First-principles data

formula & system & method & remark & result \\
\hline
densified amorphous SiO2 & one He atom, at one cell's bottleneck, in a ring of 8 Si and 8 O atoms, centred 1.91 Å from the nearest atom of the undisturbed glass, closest contact He to O 2.16 Å & r²SCAN+rVV10 & not checked against measurements; the glass is a bond-switching model & percolation barrier for permeation through the glass, measured from the free gas 0.51 eV; Ea for diffusion (highest transition state on the easiest route through the glass vs. the most stable site) 0.55 eV; ΔE_ZPE for the barrier to permeation 0.06 eV \\
vitreous Al₂O₃ & one He atom, at the bottleneck of one cell, in a ring of 5 Al and 5 O atoms, centered 1.58 Å from the nearest atom of the unperturbed glass, shortest contact He–Al 1.74 Å & rev-vdW-DF2 on r²SCAN+rVV10 geometries & not checked against measurements; a learned potential made the glass; bonds of the glass change & percolation barrier for permeation through the glass, measured from the free gas 2.15 eV; Ea for diffusion (highest transition state on the easiest route through the glass vs. the most stable site) 2.00 eV \\
amorphous AlN & one Kr atom, at one cell's bottleneck, in a ring of 6 Al and 6 N atoms, centred 1.61 Å from the nearest atom of the undisturbed glass, closest contact Kr to Al 2.47 Å & rev-vdW-DF2 on r²SCAN+rVV10 geometries & not checked against measurements; a learned potential made the glass; bonds of the glass change; a lower path may be missing & percolation barrier for permeation through the glass, measured from the free gas 9.20 eV; Ea for diffusion (highest transition state on the easiest route through the glass vs. the most stable site) 6.09 eV \\
amorphous SiN:H containing 20 at.% hydrogen (modeled as Si₄₄N₆₂H₂₆) & one NH3 molecule, in the ring of 6 Si and 6 N forming one cell's limiting constriction, whose centre lies 2.03 Å from the nearest atom of the undistorted network, shortest contact 1.49 Å for H···N & PBE0-D3(BJ) on r²SCAN+rVV10 geometries & not checked against measurements; the glass is a bond-switching model; for the intact gas, which may also react with the glass; a lower path may be missing & percolation barrier for permeation through the glass, measured from the free gas 1.58 eV; Ea for diffusion (highest transition state on the easiest route through the glass vs. the most stable site) 2.58 eV \\
vitreous Si₂N₂O & one Ne atom, at the bottleneck of one simulation cell, within a ring of 7 Si, 6 N and 1 O, centered 1.86 Å from the nearest atom of the unperturbed glass, shortest contact Ne···O 2.14 Å & rev-vdW-DF2 on r²SCAN+rVV10 geometries & not checked against measurements; a learned potential made the glass & percolation barrier for permeation through the glass, measured from the free gas 1.92 eV; Ea for diffusion (highest transition state on the easiest route through the glass vs. the most stable site) 1.69 eV \\
borophosphosilicate glass with three B and two P to 14 Si (modelled as Si28B6P4O75) & one CO molecule, at one cell's bottleneck, in a ring of 7 Si, 2 B and 9 O atoms, centred 2.34 Å from the nearest atom of the undisturbed glass, closest contact C to O 2.61 Å & r²SCAN+rVV10 & not checked against measurements; the glass is a bond-switching model & percolation barrier for permeation through the glass, measured from the free gas 0.42 eV; Ea for diffusion (highest transition state on the easiest route through the glass vs. the most stable site) 0.73 eV; ΔE_ZPE for the barrier to permeation 0.05 eV \\
H-containing amorphous SiOCN (11 at.% H, simulated as Si₄₀O₄₀N₁₈C₁₀H₁₄) & one N2 molecule, at one cell's bottleneck, in a ring of 10 Si, 2 C, 2 N and 6 O atoms, centred 2.19 Å from the nearest atom of the undisturbed glass, closest contact N to H 2.31 Å & rev-vdW-DF2 on r²SCAN+rVV10 geometries & not checked against measurements; the glass is a bond-switching model; for the intact gas, which may also react with the glass & percolation barrier for permeation through the glass, measured from the free gas 0.96 eV; Ea for diffusion (highest transition state on the easiest route through the glass vs. the most stable site) 1.26 eV \\
a-SiC:H (42 at.% H, Si₄₀C₄₄H₆₀) & one CH4 molecule & r²SCAN+rVV10 & not checked against measurements; the glass is a bond-switching model; in some cells a lower path may be missing & overall permeation barrier along the optimal minimum-energy path (MEP) through the glass, referenced to the isolated gas species (5-cell median) 2.52 eV; permeation barrier height ΔE‡ + ΔZPE (highest point of the easiest path through the glass minus the free gas, median of 5 cells) 2.66 eV; median percolation barrier for diffusion through 5 glass cells, each measured from its deepest site 2.35 eV; zero-point-corrected migration barrier (maximum along the most favorable pathway through the glass, referenced to the deepest site, median of 5 simulation cells) 2.39 eV \\